## bare Ir(111), ordered monolayer of the sulfonic acid C18H38O3S (R-SO3H → RSO3* + ½ H2, R = octadecyl), 4.49 molecules per nm², 2 per cell
rev-vdW-DF2 results
remark: this kind of calculation missed its lab check; such changes were mostly too negative
work function shift relative to the uncoated surface: -1.99 eV